First-principles data

CrTiO₄ (#14)
functional: r2SCAN+U
density of states at the Fermi energy: 0.058 per eV per atom

CuSn(SO4)2 (P-1)
functional: HSE06
calculated Eg^dir: 3.96 eV
calculated band gap including spin-orbit coupling: 3.88 eV

La₄Bi₂S₉ (#62)
functional: r2SCAN+rVV10
stiffness coefficient c44: 39.2 GPa
stiffness coefficient c55: 24.2 GPa
stiffness coefficient c66: 33.2 GPa

Fe₃Ni₁₃ (#187)
functional: r²SCAN
magnetization M: 1.15 μB/atom

ScRh₆SiAs₃ (#187)
functional: r²SCAN
number of 4s electrons per arsenic atom in filled states: 1.6
centre of gravity of the occupied As 4s states with respect to the Fermi energy: -12.51 eV
number of 4p electrons per arsenic atom in filled states: 3.4
centre of gravity of the occupied As 4p states with respect to the Fermi energy: -5.03 eV

KLa₂NbO₆ (#12)
functional: r²SCAN
stiffness coefficient c46: -3.4 GPa

Ti₂AuN (#166)
functional: r²SCAN
formation energy: -1.22 eV/atom

SrLaAuTe₃ (#11)
functional: r2SCAN+rVV10
mean Bader basin volume V_Bader of Sr: 20.7 Å³
mean Bader basin volume V_Bader of La: 22.8 Å³
mean Bader basin volume V_Bader of Au: 25.2 Å³
mean Bader basin volume V_Bader of Te: 43.6 Å³

Ba₄AuTe₃ (#47)
functional: r2SCAN+rVV10
Ba 5d contribution to N(EF) in states per eV per Ba atom: 0.66
Au 5d contribution to N(EF) in states per eV per Au atom: 0.022
Te 5s contribution to N(EF) in states per eV per Te atom: 0.010
Te 5p contribution to N(EF) in states per eV per Te atom: 0.047

Hf₂RhPt (#63)
functional: r²SCAN
reflectance at 450 nm: 44 %
reflectance at 550 nm: 47 %
reflectance at 633 nm: 52 %
reflectance at 650 nm: 53 %

Sc3HfIn (P21/m)
functional: r²SCAN
formation energy: -0.23 eV/atom

BaCd2Ti2O7 (Imm2)
functional: r²SCAN
Vzz(Ba): -3.39 ×10²¹ V/m²
Ba-site field-gradient asymmetry parameter: 0.28
Ba NQCC (absolute value): 19.3 MHz
highest Ba NQR frequency: 9.80 MHz
Vzz(Cd): -7.95 ×10²¹ V/m²
Cd-site field-gradient asymmetry parameter: 0.41

La₄Y₃Mg (#123)
functional: r²SCAN
interband ε2 at 3 eV: 9.5
interband ε2 at 5 eV: 3.2

CrV₂Te₂Se₄ (#7)
functional: r2SCAN+rVV10
size of the spin moment per chromium atom with spin-orbit interaction included: 2.85 Bohr magnetons
size of the spin moment per vanadium atom with spin-orbit interaction included: 0.73 Bohr magnetons

LaRhIn₄ (#63)
functional: r²SCAN
stiffness coefficient c44: 28.9 GPa
stiffness coefficient c55: 52.3 GPa
stiffness coefficient c66: 33.1 GPa

BaCa₂PbI₈ (#10)
functional: r2SCAN+rVV10
centre of gravity of the occupied I 5p states with respect to the top of the valence band: -1.31 eV

C₉H₁₄N₃O₁₀S₃Tb (#2)
functional: r2SCAN+rVV10
mean Bader charge on nitrogen atoms: -1.27 e
mean Bader charge on hydrogen atoms: 0.41 e
mean Bader charge on terbium atoms: 2.32 e
mean Bader charge on carbon atoms: 0.87 e
mean Bader charge on oxygen atoms: -1.27 e
mean Bader charge on sulfur atoms: 0.21 e

Mg₂B₂O₅ (#2)
functional: r²SCAN
K0: 129 GPa

Ba₆In₂O (#14)
functional: HSE06
calculated band gap: 0.00 eV

SrPt₂Al₅ (#71)
functional: r²SCAN
interband ε2 at 0.5 eV: 35
interband ε2 at 0.75 eV: 33
interband ε2 at 1 eV: 32
interband ε2 at 1.25 eV: 32
interband ε2 at 1.5 eV: 28
interband ε2 at 2 eV: 15

ScNb₂Ge₂ (#127)
functional: r²SCAN
density of states at the Fermi energy: 0.39 per eV per atom

Fe3Pd4Pt (Pmma)
functional: r²SCAN
mean Bader basin volume V_Bader of Fe: 11.0 Å³
mean Bader basin volume V_Bader of Pd: 15.7 Å³
mean Bader basin volume V_Bader of Pt: 17.3 Å³

DyRu2Si2 (I4/mmm)
functional: r²SCAN
Drude plasma frequency: 4.80 eV
r.m.s. Fermi speed: 5.98 ×10⁵ m/s
bulk resistivity × electron mean free path: 13.3 ×10⁻¹⁶ Ω m²
lowest Drude plasma frequency: 4.28 eV
maximum plasma frequency: 5.69 eV
electrical resistivity times electron mean free path (ρ·λ) for transport along the best axis: 9.71 ×10⁻¹⁶ Ω m²

Hf₂IrCu (#123)
functional: r²SCAN
volume-normalised absorption cross-section of a small spherical particle in water over 400–700 nm: 18 μm²/μm³
volume-normalised absorption cross-section of a small spherical particle in water over 700–1350 nm: 5.0 μm²/μm³